First-principles data

The (112̄0) surface plane of rhombohedral Pd₂AuSi₄ [#166] (thickness t = 9.7 Å) was studied in r2SCAN, where its surface energy γ equals 0.88 J m-2.
Within HSE06, S at the Te position (next to 2 Cd and 2 Mg) in orthorhombic MgCd₃Te₄ [#38] (sublattice concentration 1/16) (remark: doubtful: it includes the strain energy of another functional's geometry) is found to have a substitution energy E_sub of -0.38 eV.
Within LDA, orthorhombic SrCaPt₂Al₆ [#38] (remark: doubtful: it includes the strain energy of another functional's geometry) is found to have an enthalpy of formation of -0.68 eV atom⁻¹.
Within AM05, the (112̄0) surface plane of trigonal TaAlN₂ [#156] (thickness t = 6.2 Å) is found to have a VBM depth below vacuum of 3.56 eV.
Within SOGGA, a neutral Nb vacancy in Nb2Ru [I4/mmm] (27-atom cell) (remark: doubtful) is found to have a DOS within ~0.4 eV of E_F of 0.781 states/eV per atom.
Within HISS, a neutral Zn-on-Te antisite (site 2 of 3) in trigonal Mg₄Zn₄S₅Te₃ [#156] (64 atoms per supercell) is found to have a theoretical widest DOS gap near the Fermi level E_F of 1.110 eV and a theoretical energy separation between the highest filled and lowest empty states of 1.110 eV.
hexagonal Mg₃Ru₃Ga₂B [#189] was studied in r2SCAN, where its lattice parameter a equals 6.801 Å and its c lattice constant equals 3.115 Å.
cubic TiRhP [#216] was studied in TPSS, where its volume per atom equals 15.7 Å^3/atom.
The (100) surface plane of tetragonal Mn₂CoNi [#119] (thickness t = 5.2 Å) was studied in MEAM (force field), where its surface energy γ equals 1.84 J m-2.
Within LDA, a neutral Na vacancy (site 2 of 2) in orthorhombic Na₃Sr₂CaSb₂Bi [#38] (36 atoms per supercell) (remark: doubtful) is found to have a net spin magnetization integrated over the cell of 0.017 μB and a max. atomic spin moment m_s of 0.006 μB.
Within HISS, trigonal BaLa₂Cu [#164] is found to have a volume per atom of 40.8 Å^3/atom.
ScPtSn [P63mc] was studied in MACE-MPA-0 (machine-learned potential), where its isotropic shear modulus μ (Hill approximation) equals 29.41 GPa, its modulus of elasticity (Hill average) equals 79.59 GPa, its elastic stiffness c11 equals 158.0 GPa, its elastic stiffness c12 equals 118.5 GPa, its elastic stiffness c13 equals 63.87 GPa and its elastic stiffness c33 equals 86.28 GPa.